We ran transition-state theory on rev-vdW-DF2//r2SCAN+rVV10 on MoCl5 adsorbed on methylated amorphous SiO2 (a model of SiOCH), with 2.8 Si-CH3 and 1.4 OH per nm² (1.45 nm² cell) (remark: not checked against measurements; one patch of a glass that a learned potential made; the slab may have a lower form) and found that its Arrhenius activation energy of molecular desorption (250 °C) is 0.54 eV, its log10 of the rate constant of molecular desorption in s⁻¹ (150 °C) is 11.1 and its log10 of the rate constant of molecular desorption in s⁻¹ (250 °C) is 12.3. When tetrakis(dimethylamido)hafnium adsorbed on a full inhibitor layer of aniline (bound by aniline → aniline*; 1.8 per nm²), less one molecule per cell, on bare Pt(111) (1.67 nm² cell) is calculated with transition-state theory on r2SCAN+rVV10 (remark: not checked against measurements; with estimated vibrations), the Arrhenius activation energy of molecular desorption (250 °C) is 2.74 eV, the log10 of the prefactor of molecular desorption in s⁻¹ (250 °C) is 23.0, the log10 of the rate constant of molecular desorption in s⁻¹ (150 °C) is -9.8, the log10 of the rate constant of molecular desorption in s⁻¹ (250 °C) is -3.5 and the log10 of the rate constant of molecular desorption in s⁻¹ (350 °C) is 0.7. When (cyclopentadienyl)tris(dimethylamido)hafnium adsorbed on a full inhibitor layer of 3-hexyne (bound by hexyne → C6H9* + ½ H2; 2.7 per nm²) on bare Cu(111) (1.48 nm² cell) is calculated with transition-state theory on optB88-vdW//r2SCAN+rVV10 (remark: not checked against measurements; the inhibitors move aside, over an unknown barrier; with estimated vibrations), the Arrhenius activation energy of molecular desorption (250 °C) is 0.96 eV, the log10 of the rate constant of molecular desorption in s⁻¹ (150 °C) is 7.6, the log10 of the rate constant of molecular desorption in s⁻¹ (250 °C) is 9.8 and the log10 of the rate constant of molecular desorption in s⁻¹ (350 °C) is 11.3. We ran transition-state theory on optB88-vdW//r2SCAN+rVV10 on bis(ethylbenzene)molybdenum adsorbed on a full inhibitor layer of butanal (bound by butanal → C4H7O* + ½ H2; 4.0 per nm²) on bare W(110) (1.48 nm² cell) (remark: not checked against measurements; with estimated vibrations) and found that its Arrhenius activation energy of molecular desorption (250 °C) is 0.91 eV, its log10 of the rate constant of molecular desorption in s⁻¹ (150 °C) is 7.6, its log10 of the rate constant of molecular desorption in s⁻¹ (250 °C) is 9.7 and its log10 of the rate constant of molecular desorption in s⁻¹ (350 °C) is 11.1. We ran transition-state theory on ωB97M-V//r2SCAN+rVV10 on hexafluoroacetylacetone (enol) adsorbed on amorphous HfO2 with 6.7 OH per nm² (1.19 nm² cell) (remark: not checked against measurements; one patch of a glass that a learned potential made) and found that its Arrhenius activation energy of molecular desorption (250 °C) is 1.16 eV, its log10 of the rate constant of molecular desorption in s⁻¹ (150 °C) is 4.3, its log10 of the rate constant of molecular desorption in s⁻¹ (250 °C) is 6.9, its log10 of the rate constant of molecular desorption in s⁻¹ (350 °C) is 8.7 and its log10 of the rate constant of molecular desorption in s⁻¹ (450 °C) is 9.9. When N,N-dimethylaniline adsorbed on a-Si3N4 surface bearing 4.3 NH2 groups and 4.3 NH groups per nm² (1.16 nm² supercell) is calculated with transition-state theory on rev-vdW-DF2//r2SCAN+rVV10 (remark: not checked against measurements; one patch of a glass that a learned potential made; the reference surface relaxed to a lower form; the slab has a lower form), the Arrhenius activation energy of molecular desorption (250 °C) is 0.60 eV, the log10 of the rate constant of molecular desorption in s⁻¹ (150 °C) is 10.3, the log10 of the rate constant of molecular desorption in s⁻¹ (250 °C) is 11.7 and the log10 of the rate constant of molecular desorption in s⁻¹ (350 °C) is 12.6. We ran transition-state theory on HSE06-D3(BJ)//r2SCAN+rVV10 on MoO2Br2 adsorbed on a full inhibitor layer of acetylacetone (enol) (bound by Hacac + OH* → C5H7O2* + H2O; 3.6 per nm²), less one molecule per cell, on a-Al2O3 slab with 7.2 surface OH per nm² (1.11 nm² supercell) (remark: not checked against measurements; one patch of a glass that a learned potential made; the slab has a lower form; with estimated vibrations) and found that its Arrhenius activation energy of molecular desorption (400 °C) is 1.21 eV, its log10 of the rate constant of molecular desorption in s⁻¹ (250 °C) is 6.3, its log10 of the rate constant of molecular desorption in s⁻¹ (400 °C) is 8.9 and its log10 of the rate constant of molecular desorption in s⁻¹ (550 °C) is 10.5. When tetrakis(ethylmethylamido)hafnium adsorbed on a full inhibitor layer of acetylacetone (enol) (bound by Hacac → C5H7O2* + ½ H2; 2.5 per nm²), less one molecule per cell, on bare ruthenium(0001) (1.57 nm² supercell) is calculated with transition-state theory on rev-vdW-DF2//r2SCAN+rVV10 (remark: not checked against measurements; with estimated vibrations), the Arrhenius activation energy of molecular desorption (250 °C) is 1.00 eV, the log10 of the rate constant of molecular desorption in s⁻¹ (150 °C) is 8.5, the log10 of the rate constant of molecular desorption in s⁻¹ (250 °C) is 10.8 and the log10 of the rate constant of molecular desorption in s⁻¹ (350 °C) is 12.3. When MoO2Cl2 adsorbed on a full inhibitor layer of phenol (bound by phenol → C6H5O* + ½ H2; 2.6 per nm²), less one molecule per cell, on bare Mo(110) (1.54 nm² cell) is calculated with transition-state theory on optB88-vdW//r2SCAN+rVV10 (remark: not checked against measurements; with estimated vibrations), the Arrhenius activation energy of molecular desorption (400 °C) is 4.55 eV, the log10 of the rate constant of molecular desorption in s⁻¹ (250 °C) is -25.7, the log10 of the rate constant of molecular desorption in s⁻¹ (400 °C) is -15.9 and the log10 of the rate constant of molecular desorption in s⁻¹ (550 °C) is -9.7. We ran transition-state theory on optB88-vdW//r2SCAN+rVV10 on HCOOH adsorbed on pristine TiN(100) (1.16 nm² supercell) (remark: not checked against measurements) and found that its Arrhenius activation energy of molecular desorption (250 °C) is 1.04 eV, its log10 of the rate constant of molecular desorption in s⁻¹ (150 °C) is 4.7, its log10 of the rate constant of molecular desorption in s⁻¹ (250 °C) is 7.1, its log10 of the rate constant of molecular desorption in s⁻¹ (350 °C) is 8.7 and its log10 of the rate constant of molecular desorption in s⁻¹ (450 °C) is 9.8. We ran transition-state theory on rev-vdW-DF2//r2SCAN+rVV10 on HfCl4 adsorbed on a full inhibitor layer of 3-hexyne (bound by hexyne → C6H9* + ½ H2; 3.4 per nm²), less one molecule per cell, on bare cobalt(0001) (1.47 nm² supercell) (remark: not checked against measurements; with estimated vibrations) and found that its Arrhenius activation energy of molecular desorption (250 °C) is 0.44 eV, its log10 of the rate constant of molecular desorption in s⁻¹ (150 °C) is 11.2, its log10 of the rate constant of molecular desorption in s⁻¹ (250 °C) is 12.2 and its log10 of the rate constant of molecular desorption in s⁻¹ (350 °C) is 12.9. We ran transition-state theory on HSE06-D3(BJ)//r2SCAN+rVV10 on MoCl5 adsorbed on a full inhibitor layer of butylphosphonic acid (bound by BuPO3H2 + OH* → PC4H10O3* + H2O; 1.4 per nm²), less one molecule per cell, on OH-terminated a-WO3 (4.1 OH/nm²) as a model for tungsten native oxide (1.46 nm² supercell) (remark: not checked against measurements; one patch of a glass that a learned potential made; with estimated vibrations) and found that its Arrhenius activation energy of molecular desorption (400 °C) is 1.31 eV, its log10 of the rate constant of molecular desorption in s⁻¹ (250 °C) is 5.2, its log10 of the rate constant of molecular desorption in s⁻¹ (400 °C) is 8.1 and its log10 of the rate constant of molecular desorption in s⁻¹ (550 °C) is 9.9. When (cyclopentadienyl)trimethoxohafnium adsorbed on hydroxylated monoclinic ZrO2(-111) with 4.5 bridging OH nm⁻² (1.33 nm² supercell) is calculated with transition-state theory on r2SCAN+rVV10 (remark: not checked against measurements; includes a rearrangement of the surface), the Arrhenius activation energy of molecular desorption (250 °C) is 3.44 eV, the log10 of the prefactor of molecular desorption in s⁻¹ (250 °C) is 23.8, the log10 of the rate constant of molecular desorption in s⁻¹ (150 °C) is -17.1, the log10 of the rate constant of molecular desorption in s⁻¹ (250 °C) is -9.3, the log10 of the rate constant of molecular desorption in s⁻¹ (350 °C) is -4.0 and the log10 of the rate constant of molecular desorption in s⁻¹ (450 °C) is -0.2.